Calculated properties

| Compound | Symmetry | System | Method | Remark | Result |
|---|---|---|---|---|---|
| Sn₂ZrSe₆ | P3̄1m, No. 162 | - | MS-PBEl | - | theoretical smallest direct gap 0.462 eV |
| Ni₄Ir₃Hf₂ | C2/m, No. 12 | - | PET-OMat-S (machine-learned potential) | - | bulk modulus 216 GPa |
| NbPt2Al3 | P4/mmm | - | DFT-PBEsol | without LO-TO splitting | top optical phonon 347 cm⁻¹ |
| GaNaCl₃Br | Cm, No. 8 | Cm order with 44% unlike pairs | hybrid DFT (HSE06) | doubtful: it includes the strain energy of another functional's geometry | energy relative to the P1 order -2.204 meV/atom |
| Ga₂Hg₂Sr | P4/nmm, No. 129 | -1% biaxial strain in the (110) plane | DFT-PBEsol | doubtful | density of states within about 0.2 eV of the Fermi level 0.340 states/eV per atom |
| ordered PbTe₀.₅S₀.₅ | P4/mmm, No. 123 | - | rSCAN | - | theoretical band gap 0.27 eV |
| SrCF | C2/m, No. 12 | - | HSEsol | - | volume 17.2 Å³ per atom |
| InSc₃O₆ | R3, No. 146 | - | WC | - | mean electron mass 0.58 electron masses |
| Al₂B₃As₃Sb₂ | Imm2, No. 44 | - | PET-OMat-S (machine-learned potential) | - | volume 19.5 Å³ per atom |
| CrAgLiO₄ | I4̄, No. 82 | +1.2% uniaxial strain along [001] | WC | - | energy relative to the unstrained cell 0.147 meV/atom; uniaxial stress, positive in tension 0.285 GPa |
| CdSnTeSe | P4/mmm, No. 123 | - | LAK | - | theoretical band gap 0.00 eV |
| NiRu3Co2 | Amm2 | +1.5% biaxial strain in the (100) plane | DFT-PBEsol | - | net moment 0.33 μB per atom |
| Co₃ScZr₂ | Immm, No. 71 | - | MACE-MPA-0 (machine-learned potential) | - | bulk modulus 129 GPa |
| CaSrPb₂S₄ | P2/m, No. 10 | - | GLLB-SC | - | mean electron mass 0.34 electron masses |
| Mo₃W₂Nb₄ | P3̄m1, No. 164 | +0.5% biaxial strain in the (0001) plane | DFT (r2SCAN) | - | strain normal to the (0001) plane -0.579 % |
| ordered GaTe₀.₅Se₀.₅ | P6₃mc, No. 186 | -0.8% biaxial strain in the (0001) plane | PET-OMat-S+D3(BJ) (machine-learned potential) | - | volume 26.9 Å³ per atom |
| Ir₃UB₂ | P6/mmm, No. 191 | - | hybrid DFT (HSE06) | - | density of states within about 0.2 eV of the Fermi level 0.208 states/eV per atom; spin polarisation near the Fermi level 2.26 %; largest spin moment on one atom 2.029 μB |
| SnIn₅AsP₂Te | P1, No. 1 | - | DFT (r2SCAN) | - | volume 30.2 Å³ per atom |
| trirutile Fe₂TeO₆ | - | - | DFT (r2SCAN) | - | energy of formation -1.44 eV per atom |
| ordered MnP₀.₂₅As₀.₇₅ | Pm, No. 6 | +1.2% uniaxial strain along [001] | DFT-PBEsol | - | longest distance from P to its first shell of neighbours 2.481 Å; mean transverse strain -0.378 % |
| ordered InP₀.₈Sb₀.₂ | I4̄m2, No. 119 | +1.5% uniaxial strain along [001] | GFN1-xTB (tight binding) | - | volume 28.0 Å³ per atom |
| Hf2MnTe4 | C2/m | - | DFT-PBEsol | - | energy of formation -0.61 eV per atom |
| cubic Hf₃N₄ | - | - | DFT (r2SCAN) | - | hole mass (harmonic mean over directions) 0.520 m_e |
| FeY₆As₂ | P6̄2m, No. 189 | - | DFT (r2SCAN) | - | density of states within about 0.2 eV of the Fermi level 0.823 states/eV per atom; spin polarisation near the Fermi level 34.45 %; largest spin moment on one atom 2.739 μB |